First-principles data

| Crystal | Case | Functional | Remark | Net spin moment (charge state 0) [μB] | Length of the H atom's shortest bond, to O (charge state 0) [Å] | Intrinsic atomic orbital (IAO) charge of the H atom (charge state 0) [e] | Largest Hirshfeld spin of one atom, on C (charge state 0) [μB] |
|---|---|---|---|---|---|---|---|
| H interstitial near SiO2 on polar-face 4H-SiC | 1.5 Å into the amorphous SiO2 from interface 2, the C face, (000-1), of 4H-SiC against SiO2, bonded to 2 O at charge +1, bonded to 1 O at charge -1 | HSE | one site in one model; the H stays a proton, with its electrons on the stack's own atoms | 1 | 0.972 | 0.39 | 0.56 |